Simulation summary

LDA gives ZrAl₁₇B₃₆ (R3̄m) a density of states within about 0.4 eV of the Fermi level of 0.116 states/eV per atom.
HSE06 predicts that the (112̄0) face of FrNbF₆ (R3̄) (4.1 Å film) has an ionization potential of 10.90 eV.
r2SCAN predicts that Cd2In2O5 (R3m) has a calculated smallest direct gap of 0.621 eV.
r2SCAN gives the (1 0 0) face of PdPb₂ (I4/mcm) (6.9 Å film) a surface energy of 0.44 J/m2.
HSE06 gives a substitutional Pb impurity at the Sn site (next to 2 Ge and 2 Si) in SnGe₄Si (P1) (1 in 4) a substitution energy of 0.64 eV.
SevenNet-l3i5 (machine-learned potential) gives TaIr₈ (I4/mmm) (remark: without LO-TO splitting) a highest zone-center phonon of 189 cm-1.
rev-vdW-DF2 predicts that the (112̄0) face of Ba₂Pt₆SiAs (R3̄m) (13.4 Å film) has a work function of 4.46 eV.
PBEsol gives the (0 1 0) face of Bi₂Se₂Te (Immm) (8.7 Å film) an ionization potential of 5.23 eV.
HSE06 gives Cs2PbO2 (P-1) a volume of 29.6 Å³/atom.
optB88-vdW gives the (112̄0) face of BaMg₂Ag₄Zn (R3̄m) (11.5 Å film) (remark: doubtful: it includes the strain energy of another functional's geometry) a surface energy of 0.88 J/m2.
HISS predicts that the (1 0 0) face of ZrTiSn (I4/mmm) (5.9 Å film) (remark: doubtful) has a magnetic moment of 0.60 μB/atom.
HSE06 predicts that a substitutional Cd impurity at the Zn site in ZnAl (P4/mmm) (1 in 16) has a substitution energy of 0.42 eV.
SOGGA gives RuCo5Cu2 (P-6m2) (remark: doubtful: it includes the strain energy of another functional's geometry) a formation energy of 0.15 eV/atom.
HSE06+D3 gives a freestanding sheet of HgTeCl (P1̄) (2 layers) a calculated smallest direct gap of 1.751 eV.
PBEsol gives CrRh₆Sn (P4/mmm) a density of states within about 0.4 eV of the Fermi level of 0.864 states/eV per atom, a spin polarisation near the Fermi level of 12.48 % and a largest spin moment on one atom of 0.955 μB.
HSE12s predicts that SrNi4O8 (R-3m) has a largest spin moment on one atom of 1.808 μB.